DFT results

Formula	Space group	Theory	Shear modulus (VRH average) [GPa]	Aggregate Young's modulus Y (VRH) [GPa]	Elastic modulus C11 [GPa]	Elastic modulus C12 [GPa]	Elastic modulus C13 [GPa]
trigonal LaYCu₂O₄	P3̄m1, no. 164	GAM	30.91	83.96	150.6	58.64	67.22